Within r2SCAN meta-GGA, orthorhombic BaIn₂GaGe (Imm2) is found to have a permittivity at 633 nm (ε1) of -0.01 and a permittivity at 633 nm (ε2) of 25.
ZrIrSn (P-62m) was studied in r2SCAN meta-GGA, where its permittivity at 633 nm (ε1) equals 17 and its permittivity at 633 nm (ε2) equals 19.
KBaHg4 (Imm2) was studied in r2SCAN meta-GGA, where its permittivity at 633 nm (ε1) equals 0.02 and its permittivity at 633 nm (ε2) equals 14.
tetragonal Cu₃Ag₅ (P4mm) was studied in r2SCAN meta-GGA, where its permittivity at 633 nm (ε1) equals -14 and its permittivity at 633 nm (ε2) equals 2.8.
Heusler Pd₂ZrIn was studied in r2SCAN meta-GGA, where its permittivity at 633 nm (ε1) equals 3.6 and its permittivity at 633 nm (ε2) equals 9.4.
Within r2SCAN meta-GGA, orthorhombic IrCu₃Zn₄ (Pmma) is found to have a permittivity at 633 nm (ε1) of -12 and a permittivity at 633 nm (ε2) of 14.
Within r2SCAN meta-GGA, monoclinic Ca₂AuZn₂ (C2/m) is found to have a permittivity at 633 nm (ε1) of -11 and a permittivity at 633 nm (ε2) of 12.
Within r2SCAN meta-GGA, orthorhombic Ho₃Ir₃Ga₈ (Immm) is found to have a permittivity at 633 nm (ε1) of 6.7 and a permittivity at 633 nm (ε2) of 20.
tetragonal Sr₂Ag₃In₄Ga (P4̄m2) was studied in r2SCAN meta-GGA, where its permittivity at 633 nm (ε1) equals -13 and its permittivity at 633 nm (ε2) equals 14.
Within r2SCAN meta-GGA, orthorhombic NbVP (Pnma) is found to have a permittivity at 633 nm (ε1) of -1.6 and a permittivity at 633 nm (ε2) of 25.
Within r2SCAN meta-GGA, LaScPd2Ge2 (P-3m1) is found to have a permittivity at 633 nm (ε1) of 3.4 and a permittivity at 633 nm (ε2) of 12.
CaY2Se3 (Immm) was studied in r2SCAN meta-GGA, where its permittivity at 633 nm (ε1) equals -2.0 and its permittivity at 633 nm (ε2) equals 1.5.